1. NbFe4Al3 (space group P4/mmm): DFT (r2SCAN) permittivity at 633 nm (ε1) 10, permittivity at 633 nm (ε2) 18
2. ZrTi2AuN (space group P4/mmm, no. 123): DFT (r2SCAN) permittivity at 633 nm (ε1) 1.7, permittivity at 633 nm (ε2) 22
3. ZnSc3N2 (space group P6_3/mmc, no. 194): DFT (r2SCAN) permittivity at 633 nm (ε1) -2.0, permittivity at 633 nm (ε2) 7.5
4. Cu2GeO3 (space group Imm2, no. 44): DFT (r2SCAN) permittivity at 633 nm (ε1) 5.6, permittivity at 633 nm (ε2) 1.6
5. Ni2RuSe4 (space group P-1, no. 2): DFT (r2SCAN) permittivity at 633 nm (ε1) 0.73, permittivity at 633 nm (ε2) 20
6. Mg5Zn3 (space group C2/m): DFT (r2SCAN) permittivity at 633 nm (ε1) -33, permittivity at 633 nm (ε2) 14
7. ZrTaNb3 (space group Cmcm, no. 63): DFT (r2SCAN) permittivity at 633 nm (ε1) -5.6, permittivity at 633 nm (ε2) 11
8. δ-titanium hydride: DFT (r2SCAN) permittivity at 633 nm (ε1) -2.7, permittivity at 633 nm (ε2) 18
9. Pd5Bi6 (space group Immm): DFT (r2SCAN) permittivity at 633 nm (ε1) -9.3, permittivity at 633 nm (ε2) 17
10. RhIr5Al6 (space group Cmmm): DFT (r2SCAN) permittivity at 633 nm (ε1) 1.3, permittivity at 633 nm (ε2) 15
11. Sc2HfNi4Ge2Si2 (space group Immm, no. 71): DFT (r2SCAN) permittivity at 633 nm (ε1) 5.7, permittivity at 633 nm (ε2) 18
12. PdPtAuTe4 (space group Imma, no. 74): r²SCAN+rVV10 permittivity at 633 nm (ε1) 0.75, permittivity at 633 nm (ε2) 15
13. LaMgPd4Al2 (space group R-3m, no. 166): DFT (r2SCAN) permittivity at 633 nm (ε1) -11, permittivity at 633 nm (ε2) 9.3
14. TeSe (space group Fm-3m): r²SCAN+rVV10 permittivity at 633 nm (ε1) -36, permittivity at 633 nm (ε2) 2.8
15. WNi2Pt6 (space group C2/m, no. 12): DFT (r2SCAN) permittivity at 633 nm (ε1) -12, permittivity at 633 nm (ε2) 36
16. Zr3C2 (space group P-3m1, no. 164): DFT (r2SCAN) permittivity at 633 nm (ε1) 1.3, permittivity at 633 nm (ε2) 14